Calculated properties

compound & symmetry & case & functional & electron affinity [eV] \\
\hline
lithium hydroxide & P4/nmm & 2D sheet, 3 ML & rev-vdW-DF2 & 1.51 \\